Simulation summary

With DFT (PBE), we obtain for CeRu₂Ag (space group P4/mmm, No. 123) an enthalpy of formation of -0.07 eV/atom.
Calculations on NbReO₅Cl₂ (space group Cm, No. 8) with r2SCAN+rVV10 yield an enthalpy of formation of -1.87 eV/atom.
With r2SCAN+rVV10, we obtain for Cs₂GeI₄Br₂ (space group I4/mmm, No. 139) an enthalpy of formation of -1.05 eV/atom.
With r2SCAN meta-GGA, we obtain for Ta2Os3Be (space group P63/mmc) an enthalpy of formation of -0.21 eV/atom.
With r2SCAN+rVV10, we obtain for NiTeI₆ (space group R3, No. 146) an enthalpy of formation of -0.20 eV/atom.
With r2SCAN meta-GGA, we obtain for NaLi₃N₄ (space group Cmmm, No. 65) an enthalpy of formation of -0.28 eV/atom.
Calculations on Lu₄N₂Se₃ (space group C2/m, No. 12) with rev-vdW-DF2 yield an enthalpy of formation of -1.84 eV/atom.
Calculations on PaAsTe (space group P4/nmm, No. 129) with r2SCAN+rVV10 yield an enthalpy of formation of -1.02 eV/atom.
With r2SCAN meta-GGA, we obtain for KCu₂F₇ (space group Immm, No. 71) an enthalpy of formation of -1.98 eV/atom.
With r2SCAN meta-GGA, we obtain for LiCo₂S₂ (space group P4̄m2, No. 115) an enthalpy of formation of -0.65 eV/atom.
With DFT (PBEsol), we obtain for Sc₂Ti₂B₅C (space group P3̄m1, No. 164) an enthalpy of formation of -0.92 eV/atom.
With r2SCAN meta-GGA, we obtain for RbMnCrS₂ (space group P4₂/mmc, No. 131) an enthalpy of formation of -1.10 eV/atom.
With r2SCAN meta-GGA, we obtain for TaRuIrSi (space group C2/m, No. 12) an enthalpy of formation of -0.64 eV/atom.
With r2SCANh, we obtain for NaInSe₂ (space group R3̄m, No. 166) an enthalpy of formation of -1.04 eV/atom.
Calculations on LiSb(BO₃)₂ (space group R3̄c, No. 167) with r2SCAN meta-GGA yield an enthalpy of formation of -2.19 eV/atom.
Calculations on Ba₃MnFe₂O₉ (space group R3m, No. 160) with r2SCAN meta-GGA yield an enthalpy of formation of -2.37 eV/atom.
Calculations on WSCl (space group F4̄3m, No. 216) with rev-vdW-DF2 yield an enthalpy of formation of -0.83 eV/atom.
Calculations on GeSiH₂Cl₆ (space group Pmn2₁, No. 31) with PBE0 yield an enthalpy of formation of -0.91 eV/atom.
With r2SCAN+rVV10, we obtain for FeGaGe (space group P4/nmm, No. 129) an enthalpy of formation of -0.03 eV/atom.
Calculations on Ca₂BN (space group C2/m, No. 12) with r2SCAN+rVV10 yield an enthalpy of formation of -0.85 eV/atom.
Calculations on CsCuH₂ (space group Immm, No. 71) with r2SCAN meta-GGA yield an enthalpy of formation of -0.21 eV/atom.
Calculations on PdCuAu (space group I4mm) with r2SCAN meta-GGA yield an enthalpy of formation of -0.12 eV/atom.
Calculations on Na₂Li₂Si₃O₈ (space group I4̄, No. 82) with r2SCAN meta-GGA yield an enthalpy of formation of -2.63 eV/atom.
Calculations on Mg₂SiS₄ (space group Pna2₁, No. 33) with r2SCAN meta-GGA yield an enthalpy of formation of -1.24 eV/atom.
With r2SCAN+rVV10, we obtain for NaTbS₂ (space group R3̄m, No. 166) an enthalpy of formation of -2.17 eV/atom.
Calculations on PbLuAgF₆ (space group P6̄, No. 174) with PBE0 yield an enthalpy of formation of -2.93 eV/atom.
Calculations on EuH₂S₂ (space group P2₁/m, No. 11) with r2SCAN+rVV10 yield an enthalpy of formation of -1.05 eV/atom.
With r2SCAN+rVV10, we obtain for Tl₃Cu₈S₈ (space group I4/mmm, No. 139) an enthalpy of formation of -0.30 eV/atom.
With r2SCAN+U, we obtain for NiPtO₂(OH)₂ (space group Fdd2, No. 43) an enthalpy of formation of -1.05 eV/atom.
Calculations on rubidium hexafluoroplatinate(IV) (space group P3̄m1, No. 164) with r2SCAN+rVV10 yield an enthalpy of formation of -2.43 eV/atom.
With r2SCAN meta-GGA, we obtain for Fe₃Ir₂ (space group P4/m, No. 83) an enthalpy of formation of -0.16 eV/atom.
Calculations on Fe₂NiAl (space group P4₂/mmc, No. 131) with DFT (PBE) yield an enthalpy of formation of -0.28 eV/atom.